DFT results

r2SCAN+rVV10 gives the reaction O-H* + HfCpCl3 → O-Hf(C5H5)Cl2* + HCl (HfCpCl3 = trichloro(cyclopentadienyl)hafnium) on methylated a-SiO$_2$ slab modeling SiOCH, bearing 2.8 Si-CH$_3$ groups and 1.4 OH groups per nm² (1.45 nm² of surface per supercell) (remark: one patch of a glass that a learned potential made; the slab may have a lower form) a length of the new Hf-O bond in the product of 1.93 angstrom.